DFT results

Within DFT-r2SCAN, cubic CrRuFeGa [F-43m] (using the CrRuFeAl cell parameters) is found to have a reflectance at 589 nm of 60.55 %, a refractive index at 589 nm of 4.031, a refractive index at 193 nm of 1.226 and an extinction coefficient at 193 nm of 2.194.
Within DFT-PBEsol, cubic perovskite CaVO3 (using the SrVO3 cell parameters) (remark: doubtful) is found to have a magnetic moment of 0.06 μB/atom.